In the lab, BaO (phase not stated) shows an electron mass of 0.59 m_e (600 K, Hall mobility). tetragonal BaO (P4/nmm) was studied in PBE+D3(BJ), where its electron effective mass equals 0.42 mₑ.